{"formula": "C6H5I2N", "sg": "P2_12_12_1", "xc": "HSE06+D3(BJ)", "calculated E_gap [eV]": 3.79}
{"formula": "antiperovskite Sr3GeO", "sg": "Pnma", "case": "+2.4% [010] uniaxial strain, lateral dimensions fixed", "xc": "evGW0@r²SCAN", "remark": "doubtful: the k-mesh, or the interpolation on it, may be too coarse", "calculated E_gap [eV]": 0.76}
{"formula": "CaRhCoP2", "sg": "I-4m2", "case": "at a pressure of 4 GPa", "xc": "DFT (r2SCAN)", "calculated E_gap [eV]": 0.00}
{"formula": "Li2BaCrO4", "sg": "I-42m", "case": "magnetic ordering: 90° spiral", "xc": "hybrid DFT (HSE06)", "calculated E_gap [eV]": 3.53}
{"formula": "CdGa4P4S", "sg": "R3m", "case": "(10-10) plane strained biaxially by +1.5%, remaining dimensions unchanged", "xc": "hybrid DFT (HSE06)", "calculated E_gap [eV]": 2.13}
{"formula": "Al5P4As", "sg": "R-3m", "xc": "r²SCAN+SOC", "calculated E_gap [eV]": 0.00}
{"formula": "SrLa2Se2F4", "sg": "I4/mmm", "xc": "hybrid DFT (HSE06)", "calculated E_gap [eV]": 2.19}
{"formula": "C6H9NO4S", "sg": "P2_1/c", "case": "at a pressure of 2 GPa", "xc": "GW (G₀W₀@PBE)", "calculated E_gap [eV]": 5.87}
{"formula": "PdCoNi4", "sg": "Pmmm", "xc": "DFT (LDA)", "calculated E_gap [eV]": 0.00}
{"formula": "CoCuAl3", "sg": "I4mm", "case": "in the RuCuAl3 lattice", "xc": "WC", "calculated E_gap [eV]": 0.00}
{"formula": "B6PBi3Sb2", "sg": "P3m1", "xc": "DFT (r2SCAN)", "calculated E_gap [eV]": 0.00}
{"formula": "Ta8Ru3Zn", "sg": "P4/mmm", "case": "at a pressure of 12 GPa", "xc": "hybrid DFT (HSE06)", "calculated E_gap [eV]": 0.00}
{"formula": "LaYCN2O2", "sg": "P3m1", "xc": "MS-B86bl", "remark": "doubtful: the cell isn't fully relaxed", "calculated E_gap [eV]": 4.11}
{"formula": "BiInO3", "sg": "Pnma", "xc": "WC", "calculated E_gap [eV]": 2.39}
{"formula": "Bi4SSeTe4", "sg": "Cm", "xc": "GW (G₀W₀@r²SCAN)", "calculated E_gap [eV]": 1.07}
{"formula": "SnWS2Se2", "sg": "Pm", "case": "at a pressure of 4 GPa", "xc": "DFT (LDA)", "calculated E_gap [eV]": 0.00}